Calculated properties

compound	space group	case	method	remark	result
TaMoRuRh5	Pmm2	on the lattice of TaMoRuCo5	BLYP	-	density of electronic states g(E) within roughly 0.2 eV on either side of the Fermi level 0.473 states/eV per atom
Al3MoRu2	P4/mmm	-	GAM	-	density of electronic states g(E) within roughly 0.2 eV on either side of the Fermi level 0.704 states/eV per atom; GH 106.4 GPa; VRH-averaged elastic modulus E 269.2 GPa; single-crystal elastic constant C11 295.5 GPa; single-crystal elastic constant C12 142.1 GPa; single-crystal elastic constant C13 145.0 GPa
CoIn8	P-62m	+1.5% (0001) biaxial strain, out-of-plane dimension fixed	MS-B86bl	-	density of electronic states g(E) within roughly 0.2 eV on either side of the Fermi level 0.463 states/eV per atom
MnAlB	C2/m	-	AM05	-	density of electronic states g(E) within roughly 0.2 eV on either side of the Fermi level 0.238 states/eV per atom
Sr3Al2Ge2	Immm	biaxial ε∥ = -2.25%, (100) plane	DFT (PBEsol)	-	density of electronic states g(E) within roughly 0.2 eV on either side of the Fermi level 0.308 states/eV per atom; energy difference ΔE with respect to the unstrained lattice 8.909 meV/atom; mean biaxial stress (tension positive) -2.330 GPa
Ag2Al3	P-3m1	-	rMS-RPBEl	-	density of electronic states g(E) within roughly 0.2 eV on either side of the Fermi level 0.304 states/eV per atom
Hf3Ti3CoSeS	P-6	+1.6% (0001) biaxial strain, out-of-plane dimension fixed	HISS+SOC	-	density of electronic states g(E) within roughly 0.2 eV on either side of the Fermi level 0.378 states/eV per atom
CV2	P-3m1	+2% (11-20) biaxial strain, out-of-plane dimension fixed	hybrid DFT (HSE06)	doubtful: the average over energy may be far from the value at the Fermi level itself, and can even change the other way	density of electronic states g(E) within roughly 0.2 eV on either side of the Fermi level 0.314 states/eV per atom
Fe2PtPdNi4	P4/mmm	-	HSE03	-	density of electronic states g(E) within roughly 0.2 eV on either side of the Fermi level 0.281 states/eV per atom; spin polarization P close to the Fermi level -51.41 %; largest atomic spin magnetic moment 3.605 μB
hcp Ru	-	+1.6% (0001) biaxial strain, out-of-plane dimension fixed	SCAN	-	density of electronic states g(E) within roughly 0.2 eV on either side of the Fermi level 0.768 states/eV per atom; average Fermi velocity 6.970 10⁵ m/s; energy difference ΔE with respect to the unstrained lattice 16.17 meV/atom; mean biaxial stress (tension positive) 11.86 GPa
Co2MgSi	Fm-3m	-	vdW-DF	-	density of electronic states g(E) within roughly 0.2 eV on either side of the Fermi level 0.651 states/eV per atom; average Fermi velocity 2.463 10⁵ m/s
β-WB	Cmcm	-	LAK	-	density of electronic states g(E) within roughly 0.2 eV on either side of the Fermi level 0.356 states/eV per atom; average Fermi velocity 7.105 10⁵ m/s
MoPtAl	Cmmm	-	OFR2	-	density of electronic states g(E) within roughly 0.2 eV on either side of the Fermi level 0.471 states/eV per atom
Hf2TaNiSi4	Pmm2	-	hybrid DFT (HSE06)	-	density of electronic states g(E) within roughly 0.2 eV on either side of the Fermi level 0.364 states/eV per atom
ε-TiO	-	-	mBEEF	-	density of electronic states g(E) within roughly 0.2 eV on either side of the Fermi level 0.115 states/eV per atom
tetragonal Mo2B	-	biaxial ε∥ = -3%, (100) plane	DFT (PBEsol)	doubtful: the k-mesh, or the interpolation on it, may be too coarse	density of electronic states g(E) within roughly 0.2 eV on either side of the Fermi level 0.683 states/eV per atom
Ru3AlCo3	R3m	uniaxial [0001] strain of -1.2%	DFT (PBEsol)	not the ground state	density of electronic states g(E) within roughly 0.2 eV on either side of the Fermi level 1.229 states/eV per atom; spin polarization P close to the Fermi level -16.56 %; largest atomic spin magnetic moment 1.534 μB; energy difference ΔE with respect to the unstrained lattice 2.406 meV/atom; applied uniaxial stress (σ > 0 for tension) -5.294 GPa
TaW2Pb	Ama2	-	AM05	-	density of electronic states g(E) within roughly 0.2 eV on either side of the Fermi level 0.492 states/eV per atom
AgCu2Cl4	P-42m	under an applied pressure of 4 GPa	DFT (r2SCAN)	doubtful: the average over energy may be far from the value at the Fermi level itself, and can even change the other way	density of electronic states g(E) within roughly 0.2 eV on either side of the Fermi level 0.979 states/eV per atom
Au7Zn2	P-31m	-	DFT (LDA)	-	density of electronic states g(E) within roughly 0.2 eV on either side of the Fermi level 0.248 states/eV per atom
HfNbCGe	P-3m1	using the HfNbCSn cell parameters	SOGGA	-	density of electronic states g(E) within roughly 0.2 eV on either side of the Fermi level 0.405 states/eV per atom
V2TiTa2C5	R3m	-	DFT (r2SCAN)	doubtful	density of electronic states g(E) within roughly 0.2 eV on either side of the Fermi level 0.319 states/eV per atom
TaNiGa	P-62m	+2% biaxial strain in the (0001) plane, other dimensions held	DFT (r2SCAN)	-	density of electronic states g(E) within roughly 0.2 eV on either side of the Fermi level 0.459 states/eV per atom; energy difference ΔE with respect to the unstrained lattice 14.43 meV/atom; mean biaxial stress (tension positive) 8.035 GPa
Hf2ZnAl	Pmmm	-	HSE12	-	density of electronic states g(E) within roughly 0.2 eV on either side of the Fermi level 0.502 states/eV per atom; average Fermi velocity 4.087 10⁵ m/s; GH 51.84 GPa; VRH-averaged elastic modulus E 134.7 GPa; VRH Poisson's ratio 0.299; longitudinal sound velocity vl (polycrystalline) 4.233 km s⁻¹